Computed values

ErCo2B2 (space group I4/mmm); r2SCAN; states at the Fermi level per eV per atom of its element (Er 5d) 0.30; states at the Fermi level per eV per atom of its element (Co 3d) 0.37; states at the Fermi level per eV per atom of its element (B 2p) 0.17
monoclinic NiAsF (space group P21); r2SCAN; quadrupole coupling size (As) 137 MHz; highest NQR line (As) 78.1 MHz; field gradient Vzz (F) -9.52 ×10²¹ V/m²; field gradient's asymmetry (F) 0.27